Calculated properties

r²SCAN+rVV10 predicts that a T-phase (P42/nmc) HfO$_2$ (101) film with 8 layers of metal ions and vacuum on both sides (indexed on a 3.6 × 3.6 × 5.2 Å cell, with 4 H2O taken up on each face per 45 Å² cell) (remark: not checked against measurements) has an energy of the crystal that it was cut from relative to the bulk monoclinic (P21/c) phase of 127.8 meV per cation.
HSE06 on r²SCAN+rVV10 geometries predicts that a free-standing (011) slab of polar orthorhombic (Pca21) Hf$_{0.5}$Zr$_{0.5}$O$_2$ with 8 cation layers (polar axis c, Hf and Zr in alternate planes, with 1 × (O added as a peroxide) on each face per 37 Å² cell, faces named by its polarization as cut) (remark: not checked against measurements) has an energy of the crystal that it was cut from relative to the bulk monoclinic (P21/c) phase of 66.5 meV per cation.